Calculated properties

compound	symmetry	case	functional	remark	maximum zone-center phonon frequency (no LO-TO splitting) [cm-1]
BrCl₅GaGeRb	P1	-	GGA-PBEsol	without LO-TO splitting	285
Cs2SrMg2S4	C2/m	+1.6% biaxial strain in the (001) plane	GGA-PBEsol	without LO-TO splitting	378